First-principles data

Q: What does r2SCAN give for orthorhombic PdPtCdBi (Cmcm)?
A: The magnetization M is 0.00 μB per atom.

Q: What does HSE06 give for orthorhombic MgInAlS4 (Pnma)?
A: The calculated VBM–CBM gap is 3.15 eV.

Q: What does r²SCAN+rVV10 give for rhombohedral Li2Pd2In (R-3m)?
A: The average volume per atom is 15.4 Å³ per atom.

Q: What does r2SCAN give for Y2Hf3N6 (C2/m)?
A: The density is 8.73 g cm⁻³, the E_hull (compound itself excluded from the hull) is 32 meV atom⁻¹ and the atomisation energy per atom is 6.99 eV/atom.

Task: estimate the r²SCAN+rVV10 result for rhombohedral Pb4SF6 (R-3m).
Answer: formation energy from the elements -2.21 eV/atom

Task: estimate the r2SCAN result for the orthorhombic Pd3Se(112) surface (Cmcm).
Answer: adsorption energy of the undissociated CH4 molecule with the r²SCAN meta-GGA -0.21 eV

Q: What does HSE06 give for tetragonal SiC (silicon carbide) (P42/mnm)?
A: The formation energy from the elements is -0.19 eV/atom.
Measurements on SiC (phase not stated) find a formation enthalpy of -15 kcal/mol (298 K).

Task: estimate the r²SCANh result for wurtzite boron arsenide.
Answer: magnetization M 0.00 μB per atom

Q: What does the study of a defect (r²SCAN, along one configuration coordinate) give for Sb on Te's site in Zn5Te4Se (P21)?
A: The Huang-Rhys factor of the defect is 10.5 and the acceptor-related photoluminescence bandwidth (room temperature) is 0.25 eV.

Q: What does r2SCAN give for Zr6N5 (C2/m)?
A: The compression modulus is 226 GPa.

Q: What does HSE06+D3 give for CuBTe2 (P-3m1)?
A: The calculated VBM–CBM gap is 0.00 eV.

Task: estimate the r2SCAN result for the orthorhombic Hf3GaN(010) surface (Cmcm).
Answer: γ_surf 2.25 J m⁻²

Q: What does r2SCAN give for orthorhombic YNi4Si (Cmmm)?
A: The average volume per atom is 13.3 Å³ per atom.

Q: What does HSE06 give for tetragonal ordered Mg0.4Cd0.6Se (I-4m2)?
A: The calculated smallest valence-to-conduction band separation at the same k-point is 2.25 eV.

Task: estimate the r2SCAN result for hexagonal Th5Ge3 (P63/mcm).
Answer: average vacancy-set energy 1.76 eV

Q: What does r2SCAN give for rhombohedral SrLaAlTiO6 (R3)?
A: The density is 5.80 g cm⁻³, the E_hull (compound itself excluded from the hull) is 8 meV atom⁻¹ and the atomisation energy per atom is 6.63 eV/atom.

Q: What does HSE06, as a correction to r²SCAN+rVV10 give for the cubic TiSi7C8(110) surface (F-43m) (remark: from the mean of two faces 0.9 eV apart)?
A: The ionization energy I from DFT-HSE06 is 6.42 eV and the depth of the HSE06 conduction band minimum below the vacuum level is 3.68 eV.

Q: What does r2SCAN give for MgBeS2 (I-42d)?
A: The density is 2.23 g cm⁻³, the E_hull (compound itself excluded from the hull) is 63 meV atom⁻¹ and the atomisation energy per atom is 4.24 eV/atom.

Q: What does r2SCAN give for hexagonal AgNi2SnTe2 (P63/mmc)?
A: The average volume per atom is 20.2 Å³ per atom.

Task: estimate the r2SCAN result for hexagonal Li7BiSe2 (P63/mmc).
Answer: compression modulus 30 GPa

Q: What does r2SCAN give for triclinic Li8Sr8Mg2Ga8Al13SiN31 (P1)?
A: The elastic shear modulus is 83 GPa and the Young modulus is 203 GPa.

Q: What does r²SCAN+U give for double perovskite NiMnIn2O6?
A: The density is 7.00 g cm⁻³ and the E_hull (compound itself excluded from the hull) is 43 meV atom⁻¹.

Task: estimate the r2SCAN result for the orthorhombic NiPSe(100) surface (Pbcn).
Answer: r²SCAN adsorption energy of COOH 0.35 eV, r²SCAN adsorption energy of HCOO -0.04 eV and adsorption energy of COOH relative to that of HCOO at the r²SCAN level 0.38 eV

Q: What does r2SCAN give for tetragonal MgTiVO4 (P4122)?
A: The formation energy from the elements is -2.99 eV/atom.